- SrF₂ [Fm3̄m], fluorite, sheared on the (111) plane in the [112̄] direction, all other stresses relaxed to zero: r2SCAN (remark: past the first instability in r2SCAN) shortest Sr-F distance (among the unstrained crystal's neighbours, at the highest stress) 2.41 Å, longest Sr-F distance (among the unstrained crystal's neighbours, at the highest stress) 2.83 Å, shortest F-F distance (among the unstrained crystal's neighbours, at the highest stress) 2.47 Å, longest F-F distance (among the unstrained crystal's neighbours, at the highest stress) 3.24 Å